Computed values

Q: What does r2SCAN + one-dimensional multiphonon theory with HSE06 coupling give for Os on Sn's site in rutile SnO2 (space group P42/mnm) (net spin 0 μB at charge +2 and 1 μB at charge +1, in a metastable form at charge +1) (remark: other routes probably dominate; depends on where the coupling is taken; such values missed their lab check badly, and real capture can be far faster)?
A: The electron capture cross-section σ_n at 300 K via direct multiphonon emission, defect charge q = +2 before capture is 5.5e-19 cm².

Q: What does B3LYP-D4/C-PCM with no outer waters give for [Ru(C₂H₃O₂)(OH)₃(H₂O)₂] in water (octahedral, triplet, ligand bound by 1 carboxyl O; ligand, in any protonation state: acetate)?
A: The distance from the most positive H to its bonded O atom is 0.973 Å, the zero-point energy is 371.9 kJ mol⁻¹ and the ligancy of Ru is 6.

Task: estimate the GGA-PBEsol result for adsorbed atomic Br on the (110) surface of molybdenum (space group Im3̄m) (unreconstructed, with the step along [1-11], on the vicinal (5 4 -1) surface with terraces 11.5 Å wide, one Br per 8.1 Å of step, with Br at the step, bonded to 2 Mo of the terrace and 1 Mo of the step's foot).
Answer: vertical distance above the unrelaxed step edge -0.15 Å, signed horizontal distance from the ideal, unrelaxed step edge (downhill positive) 3.17 Å and shortest bromine-molybdenum distance 2.59 Å

Task: estimate the r²SCAN result for SiGe (F-43m) with 6.25% of the Ge atoms replaced by Mg (1.5×10²¹ cm⁻³) (ordered alloy, periodic array of neutral dopants, at the undoped r2SCAN lattice, no spin-orbit coupling) (remark: not checked against measurements).
Answer: energy of the lowest VBM-derived level in the doped crystal relative to the undoped VBM -0.740 eV, spectral weight carried by the lowest component of the split valence band maximum 23 %, shift of the second-lowest VBM sublevel (doped − undoped) 0.433 eV and VBM spectral weight (second split component from the bottom) 74 %

Q: What does RPBE ΔSCF on r2SCAN+rVV10 geometries give for a C atom (in C2H6N; bonded to 3 H and N; one of 2 alike) of the adsorbed product of the step Ti(NMe2)4 → Ti(NMe2)3* + NMe2* on clean Ir(111) surface (coverage 0.98 per nm²) (remark: its lab check passed, but had no case like this; the product may have lower forms)?
A: The C 1s BE (vs. E_F, one-point calibration to experiment) is 285.06 eV.

Q: What does rev-vdW-DF2//r2SCAN+rVV10 give for the etch step (*O)2SiF2 + HF(g) + NH3(g) → (*O)SiF3 + *OH + NH3(g) (HF breaking the Si-O back bond, with NH3 as the proton's relay) on amorphous SiO2 with 4.1 OH per nm² (at a site where one Si atom starts bonded to F at 1.58, F at 1.58, O at 1.59, O at 1.61 Å, 1.45 nm² cell) (remark: not checked against measurements; a better way to the gas may need less; one patch of a glass that a learned potential made; one site of one small amorphous model; the product is barely a minimum; the reference surface relaxed to a lower form; the surface is metastable, as it has a lower form)?
A: The desorption energy of the product molecule is 0.81 eV.

Task: estimate the r²SCAN result for anatase TiO₂ (I41/amd) with Cl/(Cl+O) = 3.12% (1.8×10²¹ cm⁻³) (periodic array of neutral dopants, at the undoped r2SCAN lattice, site symmetry m, no spin-orbit coupling) (remark: not checked against measurements).
Answer: free-electron-to-donor ratio n/N_D 1

Q: What does r2SCAN+rVV10 give for a neutral Bi atom on As's site in (2×2) reconstruction of clean GaAs(111)A (1.66 nm² cell)?
A: The Bader charge of the Bi atom (in the second atomic layer (a fourfold site)) is -0.39 e, the Bader charge of the Bi atom (in the second atomic layer (a threefold site)) is -0.03 e, the q(Bi), Bader, 4th atomic layer is -0.38 e and the QTAIM charge of the Bi atom in the sixth atomic layer is -0.36 e.

Q: What does LDA give for polar orthorhombic (Pca21) Hf0.5Zr0.5O2 with Mg on 6.25% of the cation sites and W on 6.25% of the cation sites (stress-free, one quasi-random Hf14Zr14Mg2W2O64 cell) (remark: not checked against measurements)?
A: The cell parameter a is 5.186 Å, the b is 4.974 Å and the unit-cell parameter c is 5.001 Å.

Task: estimate the result of a collision-limit estimate on CCSD(T)//PBE0-D3(BJ) for the gas-phase reaction Ga(allyl)3 → Ga(allyl)2 + allyl (remark: not checked against measurements; the program warned about an electronic state).
Answer: log10 k_∞ (s⁻¹), upper bound, 400 °C 0.0

Q: What does GGA-PBEsol give for Pb-substituted Ruddlesden-Popper Sr₅Ti₄O₁₃ (1 Pb on Sr sites per 2 f.u.) (stress-free, space group P1, the ideal Ruddlesden-Popper cell's axes a ≤ b, single domain at 0 K and fixed strain) (remark: the same calculation in r2SCAN+rVV10 missed its lab check; seems to include a switch that may be irreversible; the cell is polar, so this may be a frozen ferroelectric's response)?
A: The relative permittivity ε_r in the a direction from the D–E chord between ±1 MV/cm is 198, the field-induced polarization along a at 1 MV/cm (stiffer sense) is 14.44 μC/cm2, the volumetric energy density on charging to 1 MV cm⁻¹ in the dielectrically stiffer sense along a is 5.08 J/cm³, the P_ind at 1 MV/cm along the more polarizable of +a and −a is 20.39 μC/cm2 and the dielectric energy density under 1 MV/cm applied in the more polarizable sense along a is 5.37 J/cm³.

Task: estimate the ωB97M-V/SMD//B3LYP-D4 result for TS2 of the aqueous Sc(OH)F(H₂O)-NHSc(OH)₂(H₂O) + F⁻ reaction (Sc–N cleavage, cluster model of ScN) (3 further explicit waters, etchant at 1 mol/L, a path on which the metal first binds the new group; at this point: Sc-N breaks and H transfer).
Answer: Wiberg bond index of the Sc–N bond to the leaving group 0.14, partial charge on the central Sc from IAO population analysis 1.40 e and partial charge on the leaving nitrogen from intrinsic atomic orbital analysis -1.01 e

Task: estimate the r2SCAN on HSE06 geometries result for a defect pair of C incorporated on the O sublattice and F incorporated on the O sublattice in ordered Hf₀.₅Zr₀.₅O₂ (space group Pc) (polar orthorhombic phase, Hf and Zr in alternate (001) planes, charge -2, spin 1/2, on the O site with 1 Hf and 2 Zr at a mean 2.11 Å and the O site with 2 Hf and 2 Zr at a mean 2.19 Å, about C1 symmetry, nucleus: O with 2 Hf at 2.13 to 2.18 Å and 2 Zr at 2.14 to 2.18 Å, 2.18 Å from the atom with the most spin) (remark: in a test radical the isotropic part was over 25% off the all-electron value).
Answer: a_iso(¹⁷O) -7.10 MHz and anisotropic ¹⁷O hyperfine coupling constant b (A∥ = a + 2b) -6.53 MHz

Q: What does HSE06 (partly with r2SCAN force constants) + T-matrix and Boltzmann transport give for Cd incorporated on the Si sublattice in zinc blende Ge₀.₅Si₀.₅ (space group F4̄3m) (ordered model, charge -2, no free-carrier scattering, 1e20 defects/cm³) (remark: the same calculation in r2SCAN missed its lab check on dopants that give free carriers; the real, disordered material conducts heat much less well)?
A: The mean defect-induced phonon scattering rate at 0.5 THz is 0.032 ns⁻¹, the mean defect-induced phonon scattering rate at 1 THz is 0.78 ns⁻¹, the mean defect-induced phonon scattering rate at 1.5 THz is 18 ns⁻¹, the mean defect-induced phonon scattering rate at 2 THz is 170 ns⁻¹, the mean defect-induced phonon scattering rate at 3 THz is 110 ns⁻¹ and the mean defect-induced phonon scattering rate at 4 THz is 78 ns⁻¹.

Q: What does r²SCAN give for F at the Σ5 (310)[001] symmetric tilt grain boundary in bcc Ta (most stable site, one solute atom per 1.04 nm²)?
A: The closest F-Ta separation at the solute atom is 2.12 Å, the Bader charge of the F solute is -0.87 e and the Voronoi cell volume of the F solute is 14.3 Å^3.

Q: What does harmonic transition-state theory on RPBE//rev-vdW-DF2 give for the reaction Si3H8* + Cl* → SiH3SiH2SiH2* + HCl* on Si-terminated IrSi(011) (axes b < a < c) precovered with 7.6 Cl per nm² (1.57 nm² cell) (remark: the layer rearranges into a higher form than its reference, and a lower one may exist; may be too fast, as any rise to the separated fragments isn't counted)?
A: The log10 of the forward reaction rate per site in s⁻¹ at unit coverages and 200 °C is -15.8, the log10 of the forward reaction rate per site in s⁻¹ at unit coverages and 300 °C is -11.2 and the log10 of the forward reaction rate per site in s⁻¹ at unit coverages and 400 °C is -7.9.